Calculated properties

| Formula | Space group | Case | Method | Result |
|---|---|---|---|---|
| cubic ScZr3N | Pm-3m, #221 | V_Sc^{×} defect, 35-atom simulation cell | r2SCAN+rVV10+SOC | mean density of states in a window of roughly ±0.4 eV centred on EF 0.826 states/eV per atom |
| tetragonal Fr4TlF5 | I4, #79 | Fr_Tl^{×} defect, 40-atom supercell, elemental reference states | r2SCAN+rVV10 | defect formation energy -1.8 eV |